Computed values

According to DFT (r2SCAN), hexagonal RhPdBeAl5 (P-6m2, no. 187) has a formation energy of -0.54 eV/atom. At the r2SCAN+U level, monoclinic Ni9O13 (C2/m, no. 12) shows a largest atomic moment of 1.66 μB, a magnetisation of 0.00 T and a lead of parallel spins over the best other order of -96.5 meV per magnetic atom. According to r2SCAN+rVV10, trigonal Nb2O3F3 (P-3m1, no. 164) has a spin polarisation of the current, negative for the minority spin of 40 %, a root-mean-square Fermi velocity of 3.57 10⁵ m/s, a lowest plasma frequency of any direction of 1.80 eV, a resistivity times mean free path of 40.6 10⁻¹⁶ Ω m², a resistivity times mean free path, along the best axis of 38.6 10⁻¹⁶ Ω m² and a resistivity times mean free path, along the worst axis of 45.5 10⁻¹⁶ Ω m². According to DFT (r2SCAN), η-W6Fe6C has a net magnetic moment of 1.08 μB/atom. At the DFT (r2SCAN) level, the rhombohedral Mg2PbN(10-14) surface (R-3m, no. 166) shows a work function of 3.87 eV. At the r2SCAN+rVV10 level, rhombohedral SiP2S6 (R3, no. 146) shows a formation energy of -0.35 eV/atom. According to r2SCAN+rVV10, quadruple perovskite PbHg3Ti4O12 (Im-3, no. 204) has a formation energy of -2.27 eV/atom. At the r2SCAN, with independent particles level, orthorhombic InSn3As (Pmn21, no. 31) (gap: HSE06, wavelength: 365, period: 100, width: 30, height: 150) shows a film's refractive index n at 365 nm of 3.67 and a film's extinction coefficient k at 365 nm of 2.64.